DFT results

Formula & Symmetry & Theory & Result \\
\hline
Y$_{6}$SnS$_{5}$ & C2/m & DFT-r2SCAN & mean atoms-in-molecules (AIM) basin volume for Y 15.7 Å^3; mean atoms-in-molecules (AIM) basin volume for Sn 37.6 Å^3; mean atoms-in-molecules (AIM) basin volume for S 28.0 Å^3 \\
Co3CrN4 & I-42m & DFT-r2SCAN & K$_{0}$ 168 GPa \\
Nd$_{2}$Te$_{5}$ & Cmcm & r²SCAN+rVV10 & interband part of Im ε(ω) at a photon energy of 0.5 eV 27; interband part of Im ε(ω) at a photon energy of 0.75 eV 12; interband part of Im ε(ω) at a photon energy of 1 eV 6.1; interband part of Im ε(ω) at a photon energy of 1.25 eV 4.1; interband part of Im ε(ω) at a photon energy of 1.5 eV 3.2; interband part of Im ε(ω) at a photon energy of 2 eV 2.7 \\
TbMnSi & P4/nmm & DFT-r2SCAN & avg. Bader charge (Tb) 1.34 e; avg. Bader charge (Mn) 0.32 e; avg. Bader charge (Si) -1.67 e \\
ScMg2Rh & P4mm & DFT-r2SCAN & interband part of Im ε(ω) at a photon energy of 3 eV 13; interband part of Im ε(ω) at a photon energy of 5 eV 7.2 \\
FeAl & R$\bar{3}$m & DFT-r2SCAN & C$_{11}$ 212 GPa; C$_{12}$ 98.2 GPa; C$_{13}$ 90.8 GPa; C$_{33}$ 226 GPa; C$_{44}$ 80.6 GPa; C$_{14}$ -5.2 GPa \\
RaThP$_{2}$ & R$\bar{3}$m & r²SCAN+rVV10 & avg. Bader charge (Ra) 1.36 e; avg. Bader charge (Th) 2.11 e; avg. Bader charge (P) -1.73 e \\
CrNi$_{6}$Ga & P4/mmm & DFT-r2SCAN & Ga quadrupolar coupling magnitude 0.516 MHz; highest ν$_{NQR}$(Ga) 0.258 MHz \\
RbMgCd$_{3}$Sb$_{3}$ & Pmm2 & DFT-HSE06 & calculated minimum direct energy gap 0.49 eV; calculated energy gap including spin-orbit interaction 0.30 eV; calculated smallest same-k valence-to-conduction gap with SOC 0.30 eV \\
Zr$_{5}$AuSb$_{3}$ & P6$_{3}$/mcm & DFT-r2SCAN & resistivity–mean free path product along the worst axis 41.0 ×10⁻¹⁶ Ω m² \\
Mg$_{3}$BN$_{3}$ & P6$_{3}$/m & r²SCAN shifted to the HSE06 gap & long-wavelength refractive index 2.13; electronic dielectric constant 4.55; index of refraction at 589 nm 2.21; double refraction at long wavelengths 0.206; Δn at 589 nm 0.243; reciprocal dispersive power 20 \\
ZrMnNi$_{4}$ & F$\bar{4}$3m & DFT-r2SCAN & wavelength of the dip in R(λ) 440 nm; reflectance at the dip 47 % \\
CaLa3Ni8 & R3m & DFT-r2SCAN & N_3d(E$_{F}$) of Ca in states/(eV·Ca atom) 0.18; N_5d(E$_{F}$) of La in states/(eV·La atom) 0.36; N_4f(E$_{F}$) of La in states/(eV·La atom) 0.048; N_3d(E$_{F}$) of Ni in states/(eV·Ni atom) 0.47 \\
Sr$_{2}$Ni$_{4}$AlGe$_{3}$ & P$\bar{4}$m2 & DFT-r2SCAN & electric field gradient V$_{zz}$ at Sr 1.64 ×10²¹ V/m²; electric field gradient asymmetry η at the strontium nucleus 0.60; Sr quadrupolar coupling magnitude 12.1 MHz; highest ν$_{NQR}$(Sr) 1.96 MHz; electric field gradient V$_{zz}$ at Al -1.38 ×10²¹ V/m²; electric field gradient asymmetry η at the aluminum nucleus 0.00 \\
Sr$_{4}$Ca$_{8}$Mg & C2/m & DFT-r2SCAN & shear modulus 7.6 GPa; Young's modulus (Y) 19.6 GPa; ν 0.30; D$_{calc}$ 1.96 g/cm3; hydrostatic bulk modulus 16.0 GPa; universal anisotropy 5.9 \\
La3Sc2 & R-3m & DFT-r2SCAN & shortest La–Sc distance 3.46 Å \\